Relaxed structures from a DFT study of an ordered alloy with Pd on 1 of 16 Ru sites in Ru (P63/mmc); neutral Ru15Pd cell of symmetry P-6m2, in tension along [0001]

They can include metastable forms, forms that only their symmetry keeps from distorting, and reference structures, such as a clean host or a free molecule. Many lattices were held, and may come from another functional.

The crystal with its guest (Ru15Pd), relaxed in r2SCAN with the lattice free:
{"group": "P-6m2", "cell": {"a": 5.414, "c": 8.547}, "sites": [["Pd", "1a", 0, 0, 0], ["Ru", "1b", 0, 0, 0.5], ["Ru", "2i", "2/3", "1/3", 0.2501], ["Ru", "3j", 0.0017, 0.5009, 0], ["Ru", "3k", 0.5004, 0.0007, 0.5], ["Ru", "6n", 0.1671, 0.3342, 0.2541]]}

The crystal with its guest (Ru15Pd), relaxed in r2SCAN with its tensile strain held at 1% and its other strains free:
{"group": "P-6m2", "cell": {"a": 5.402, "c": 8.632}, "sites": [["Pd", "1a", 0, 0, 0], ["Ru", "1b", 0, 0, 0.5], ["Ru", "2i", "2/3", "1/3", 0.2501], ["Ru", "3j", 0.0016, 0.5008, 0], ["Ru", "3k", 0.5004, 0.0008, 0.5], ["Ru", "6n", 0.1671, 0.3342, 0.2545]]}

The crystal with its guest (Ru15Pd), relaxed in r2SCAN with its tensile strain held at 2.5% and its other strains free:
{"group": "P-6m2", "cell": {"a": 5.385, "c": 8.761}, "sites": [["Pd", "1a", 0, 0, 0], ["Ru", "1b", 0, 0, 0.5], ["Ru", "2i", "2/3", "1/3", 0.2501], ["Ru", "3j", 0.0016, 0.5008, 0], ["Ru", "3k", 0.5006, 0.0011, 0.5], ["Ru", "6n", 0.1671, 0.3343, 0.2552]]}

The crystal with its guest (Ru15Pd), relaxed in r2SCAN with its tensile strain held at 5% and its other strains free:
{"group": "P-6m2", "cell": {"a": 5.362, "c": 8.974}, "sites": [["Pd", "1e", "2/3", "1/3", 0], ["Ru", "1f", "2/3", "1/3", 0.5], ["Ru", "2h", "1/3", "2/3", 0.2499], ["Ru", "3j", 0.1657, 0.3315, 0], ["Ru", "3k", 0.1675, 0.3349, 0.5], ["Ru", "6n", 0.3323, 0.1662, 0.2567]]}

The crystal with its guest (Ru15Pd), relaxed in r2SCAN with its tensile strain held at 7.5% and its other strains free:
{"group": "P-6m2", "cell": {"a": 5.338, "c": 9.188}, "sites": [["Pd", "1a", 0, 0, 0], ["Ru", "1b", 0, 0, 0.5], ["Ru", "2i", "2/3", "1/3", 0.2476], ["Ru", "3j", 0.0024, 0.5012, 0], ["Ru", "3k", 0.5011, 0.0022, 0.5], ["Ru", "6n", 0.1671, 0.3343, 0.2594]]}

The crystal with its guest (Ru15Pd), relaxed in r2SCAN with its tensile strain held at 10% and its other strains free:
{"group": "P-6m2", "cell": {"a": 5.314, "c": 9.402}, "sites": [["Pd", "1a", 0, 0, 0], ["Ru", "1b", 0, 0, 0.5], ["Ru", "2i", "2/3", "1/3", 0.2353], ["Ru", "3j", 0.0048, 0.5024, 0], ["Ru", "3k", 0.5021, 0.0042, 0.5], ["Ru", "6n", 0.1667, 0.3335, 0.2647]]}

The crystal with its guest (Ru15Pd), relaxed in r2SCAN with its tensile strain held at 8.75% and its other strains free:
{"group": "P-6m2", "cell": {"a": 5.327, "c": 9.295}, "sites": [["Pd", "1a", 0, 0, 0], ["Ru", "1b", 0, 0, 0.5], ["Ru", "2i", "2/3", "1/3", 0.2413], ["Ru", "3j", 0.0039, 0.502, 0], ["Ru", "3k", 0.5016, 0.0033, 0.5], ["Ru", "6n", 0.1669, 0.3339, 0.2617]]}

The crystal with its guest (Ru15Pd), relaxed in r2SCAN with its tensile strain held at 15% and its other strains free:
{"group": "P-6m2", "cell": {"a": 5.265, "c": 9.829}, "sites": [["Pd", "1a", 0, 0, 0], ["Ru", "1b", 0, 0, 0.5], ["Ru", "2i", "2/3", "1/3", 0.2205], ["Ru", "3j", 0.0071, 0.5035, 0], ["Ru", "3k", 0.5039, 0.0078, 0.5], ["Ru", "6n", 0.1654, 0.3308, 0.274]]}

The crystal with its guest (Ru15Pd), relaxed in r2SCAN with its tensile strain held at 17.5% and its other strains free:
{"group": "P-6m2", "cell": {"a": 5.244, "c": 10.043}, "sites": [["Pd", "1e", "2/3", "1/3", 0], ["Ru", "1f", "2/3", "1/3", 0.5], ["Ru", "2h", "1/3", "2/3", 0.2168], ["Ru", "3j", 0.1631, 0.3262, 0], ["Ru", "3k", 0.1714, 0.3427, 0.5], ["Ru", "6n", 0.3366, 0.1683, 0.2783]]}

The crystal with its guest (Ru15Pd), relaxed in r2SCAN with its tensile strain held at 12.5% and its other strains free:
{"group": "P-6m2", "cell": {"a": 5.289, "c": 9.615}, "sites": [["Pd", "1a", 0, 0, 0], ["Ru", "1b", 0, 0, 0.5], ["Ru", "2i", "2/3", "1/3", 0.2257], ["Ru", "3j", 0.0064, 0.5032, 0], ["Ru", "3k", 0.5031, 0.0062, 0.5], ["Ru", "6n", 0.1661, 0.3322, 0.2693]]}

The crystal with its guest (Ru15Pd), relaxed in PBEsol with the lattice free:
{"group": "P-6m2", "cell": {"a": 5.389, "c": 8.517}, "sites": [["Pd", "1a", 0, 0, 0], ["Ru", "1b", 0, 0, 0.5], ["Ru", "2i", "2/3", "1/3", 0.2501], ["Ru", "3j", 0.0015, 0.5007, 0], ["Ru", "3k", 0.5003, 0.0006, 0.5], ["Ru", "6n", 0.1671, 0.3343, 0.2538]]}

The crystal with its guest (Ru15Pd), relaxed in PBEsol with its tensile strain held at 1% and its other strains free:
{"group": "P-6m2", "cell": {"a": 5.377, "c": 8.602}, "sites": [["Pd", "1a", 0, 0, 0], ["Ru", "1b", 0, 0, 0.5], ["Ru", "2i", "2/3", "1/3", 0.2502], ["Ru", "3j", 0.0014, 0.5007, 0], ["Ru", "3k", 0.5004, 0.0007, 0.5], ["Ru", "6n", 0.1672, 0.3343, 0.2541]]}

The crystal with its guest (Ru15Pd), relaxed in PBEsol with its tensile strain held at 2.5% and its other strains free:
{"group": "P-6m2", "cell": {"a": 5.36, "c": 8.73}, "sites": [["Pd", "1a", 0, 0, 0], ["Ru", "1b", 0, 0, 0.5], ["Ru", "2i", "2/3", "1/3", 0.2502], ["Ru", "3j", 0.0013, 0.5007, 0], ["Ru", "3k", 0.5005, 0.001, 0.5], ["Ru", "6n", 0.1672, 0.3344, 0.2547]]}

The crystal with its guest (Ru15Pd), relaxed in PBEsol with its tensile strain held at 5% and its other strains free:
{"group": "P-6m2", "cell": {"a": 5.337, "c": 8.943}, "sites": [["Pd", "1a", 0, 0, 0], ["Ru", "1b", 0, 0, 0.5], ["Ru", "2i", "2/3", "1/3", 0.2501], ["Ru", "3j", 0.0016, 0.5008, 0], ["Ru", "3k", 0.5007, 0.0015, 0.5], ["Ru", "6n", 0.1672, 0.3344, 0.256]]}

The crystal with its guest (Ru15Pd), relaxed in PBEsol with its tensile strain held at 7.5% and its other strains free:
{"group": "P-6m2", "cell": {"a": 5.315, "c": 9.156}, "sites": [["Pd", "1a", 0, 0, 0], ["Ru", "1b", 0, 0, 0.5], ["Ru", "2i", "2/3", "1/3", 0.2492], ["Ru", "3j", 0.002, 0.501, 0], ["Ru", "3k", 0.5009, 0.0017, 0.5], ["Ru", "6n", 0.1672, 0.3345, 0.2579]]}

The crystal with its guest (Ru15Pd), relaxed in PBEsol with its tensile strain held at 10% and its other strains free:
{"group": "P-6m2", "cell": {"a": 5.29, "c": 9.369}, "sites": [["Pd", "1e", "2/3", "1/3", 0], ["Ru", "1f", "2/3", "1/3", 0.5], ["Ru", "2h", "1/3", "2/3", 0.2387], ["Ru", "3j", 0.165, 0.33, 0], ["Ru", "3k", 0.1682, 0.3364, 0.5], ["Ru", "6n", 0.3327, 0.1664, 0.2632]]}

The crystal with its guest (Ru15Pd), relaxed in PBEsol with its tensile strain held at 8.75% and its other strains free:
{"group": "P-6m2", "cell": {"a": 5.303, "c": 9.263}, "sites": [["Pd", "1a", 0, 0, 0], ["Ru", "1b", 0, 0, 0.5], ["Ru", "2i", "2/3", "1/3", 0.2444], ["Ru", "3j", 0.0027, 0.5014, 0], ["Ru", "3k", 0.5012, 0.0023, 0.5], ["Ru", "6n", 0.1671, 0.3342, 0.2602]]}

The crystal with its guest (Ru15Pd), relaxed in PBEsol with its tensile strain held at 9.38% and its other strains free:
{"group": "P-6m2", "cell": {"a": 5.297, "c": 9.316}, "sites": [["Pd", "1e", "2/3", "1/3", 0], ["Ru", "1f", "2/3", "1/3", 0.5], ["Ru", "2h", "1/3", "2/3", 0.2417], ["Ru", "3j", 0.1651, 0.3301, 0], ["Ru", "3k", 0.168, 0.336, 0.5], ["Ru", "6n", 0.3326, 0.1663, 0.2614]]}

The crystal with its guest (Ru15Pd), relaxed in PBEsol with its tensile strain held at 12.5% and its other strains free:
{"group": "P-6m2", "cell": {"a": 5.265, "c": 9.582}, "sites": [["Pd", "1a", 0, 0, 0], ["Ru", "1b", 0, 0, 0.5], ["Ru", "2i", "2/3", "1/3", 0.227], ["Ru", "3j", 0.0056, 0.5028, 0], ["Ru", "3k", 0.5025, 0.005, 0.5], ["Ru", "6n", 0.1663, 0.3326, 0.2675]]}

The crystal with its guest (Ru15Pd), relaxed in PBEsol with its tensile strain held at 15% and its other strains free:
{"group": "P-6m2", "cell": {"a": 5.242, "c": 9.795}, "sites": [["Pd", "1a", 0, 0, 0], ["Ru", "1b", 0, 0, 0.5], ["Ru", "2i", "2/3", "1/3", 0.2218], ["Ru", "3j", 0.0061, 0.503, 0], ["Ru", "3k", 0.5029, 0.0057, 0.5], ["Ru", "6n", 0.1658, 0.3316, 0.2715]]}

The crystal with its guest (Ru15Pd), relaxed in PBEsol with its tensile strain held at 17.5% and its other strains free:
{"group": "P-6m2", "cell": {"a": 5.218, "c": 10.008}, "sites": [["Pd", "1e", "2/3", "1/3", 0], ["Ru", "1f", "2/3", "1/3", 0.5], ["Ru", "2h", "1/3", "2/3", 0.2179], ["Ru", "3j", 0.1635, 0.3271, 0], ["Ru", "3k", 0.1698, 0.3396, 0.5], ["Ru", "6n", 0.3356, 0.1678, 0.2754]]}

The crystal with its guest (Ru15Pd), relaxed in PBEsol with its tensile strain held at 11.25% and its other strains free:
{"group": "P-6m2", "cell": {"a": 5.278, "c": 9.476}, "sites": [["Pd", "1a", 0, 0, 0], ["Ru", "1b", 0, 0, 0.5], ["Ru", "2i", "2/3", "1/3", 0.2323], ["Ru", "3j", 0.0047, 0.5023, 0], ["Ru", "3k", 0.5019, 0.0038, 0.5], ["Ru", "6n", 0.1667, 0.3333, 0.2648]]}

The crystal with its guest (Ru15Pd), relaxed in RPBE with the lattice free:
{"group": "P-6m2", "cell": {"a": 5.478, "c": 8.651}, "sites": [["Pd", "1a", 0, 0, 0], ["Ru", "1b", 0, 0, 0.5], ["Ru", "2i", "2/3", "1/3", 0.2501], ["Ru", "3j", 0.0017, 0.5008, 0], ["Ru", "3k", 0.5004, 0.0008, 0.5], ["Ru", "6n", 0.1673, 0.3345, 0.2543]]}

The crystal with its guest (Ru15Pd), relaxed in RPBE with its tensile strain held at 1% and its other strains free:
{"group": "P-6m2", "cell": {"a": 5.465, "c": 8.738}, "sites": [["Pd", "1e", "2/3", "1/3", 0], ["Ru", "1f", "2/3", "1/3", 0.5], ["Ru", "2h", "1/3", "2/3", 0.2502], ["Ru", "3j", 0.1658, 0.3317, 0], ["Ru", "3k", 0.1671, 0.3343, 0.5], ["Ru", "6n", 0.3321, 0.1661, 0.2546]]}

The crystal with its guest (Ru15Pd), relaxed in RPBE with its tensile strain held at 2.5% and its other strains free:
{"group": "P-6m2", "cell": {"a": 5.449, "c": 8.867}, "sites": [["Pd", "1a", 0, 0, 0], ["Ru", "1b", 0, 0, 0.5], ["Ru", "2i", "2/3", "1/3", 0.2502], ["Ru", "3j", 0.0017, 0.5008, 0], ["Ru", "3k", 0.5006, 0.0012, 0.5], ["Ru", "6n", 0.1673, 0.3346, 0.2553]]}

The crystal with its guest (Ru15Pd), relaxed in RPBE with its tensile strain held at 5% and its other strains free:
{"group": "P-6m2", "cell": {"a": 5.425, "c": 9.084}, "sites": [["Pd", "1a", 0, 0, 0], ["Ru", "1b", 0, 0, 0.5], ["Ru", "2i", "2/3", "1/3", 0.25], ["Ru", "3j", 0.0019, 0.5009, 0], ["Ru", "3k", 0.5008, 0.0017, 0.5], ["Ru", "6n", 0.1673, 0.3346, 0.2569]]}

The crystal with its guest (Ru15Pd), relaxed in RPBE with its tensile strain held at 7.5% and its other strains free:
{"group": "P-6m2", "cell": {"a": 5.403, "c": 9.3}, "sites": [["Pd", "1a", 0, 0, 0], ["Ru", "1b", 0, 0, 0.5], ["Ru", "2i", "2/3", "1/3", 0.2477], ["Ru", "3j", 0.0027, 0.5013, 0], ["Ru", "3k", 0.5011, 0.0021, 0.5], ["Ru", "6n", 0.1673, 0.3346, 0.2596]]}

The crystal with its guest (Ru15Pd), relaxed in RPBE with its tensile strain held at 10% and its other strains free:
{"group": "P-6m2", "cell": {"a": 5.379, "c": 9.516}, "sites": [["Pd", "1e", "2/3", "1/3", 0], ["Ru", "1f", "2/3", "1/3", 0.5], ["Ru", "2h", "1/3", "2/3", 0.2359], ["Ru", "3j", 0.1643, 0.3286, 0], ["Ru", "3k", 0.1687, 0.3373, 0.5], ["Ru", "6n", 0.3328, 0.1664, 0.2648]]}

The crystal with its guest (Ru15Pd), relaxed in RPBE with its tensile strain held at 8.75% and its other strains free:
{"group": "P-6m2", "cell": {"a": 5.392, "c": 9.408}, "sites": [["Pd", "1a", 0, 0, 0], ["Ru", "1b", 0, 0, 0.5], ["Ru", "2i", "2/3", "1/3", 0.2432], ["Ru", "3j", 0.0035, 0.5018, 0], ["Ru", "3k", 0.5014, 0.0029, 0.5], ["Ru", "6n", 0.1671, 0.3342, 0.2617]]}

The crystal with its guest (Ru15Pd), relaxed in RPBE with its tensile strain held at 15% and its other strains free:
{"group": "P-6m2", "cell": {"a": 5.33, "c": 9.949}, "sites": [["Pd", "1e", "2/3", "1/3", 0], ["Ru", "1f", "2/3", "1/3", 0.5], ["Ru", "2h", "1/3", "2/3", 0.2214], ["Ru", "3j", 0.1635, 0.327, 0], ["Ru", "3k", 0.1702, 0.3403, 0.5], ["Ru", "6n", 0.3356, 0.1678, 0.2736]]}

The crystal with its guest (Ru15Pd), relaxed in RPBE with its tensile strain held at 17.5% and its other strains free:
{"group": "P-6m2", "cell": {"a": 5.309, "c": 10.165}, "sites": [["Pd", "1a", 0, 0, 0], ["Ru", "1b", 0, 0, 0.5], ["Ru", "2i", "2/3", "1/3", 0.2177], ["Ru", "3j", 0.0065, 0.5032, 0], ["Ru", "3k", 0.5042, 0.0083, 0.5], ["Ru", "6n", 0.1651, 0.3303, 0.278]]}

The crystal with its guest (Ru15Pd), relaxed in RPBE with its tensile strain held at 12.5% and its other strains free:
{"group": "P-6m2", "cell": {"a": 5.354, "c": 9.732}, "sites": [["Pd", "1a", 0, 0, 0], ["Ru", "1b", 0, 0, 0.5], ["Ru", "2i", "2/3", "1/3", 0.2268], ["Ru", "3j", 0.0059, 0.503, 0], ["Ru", "3k", 0.5028, 0.0056, 0.5], ["Ru", "6n", 0.1662, 0.3324, 0.2691]]}
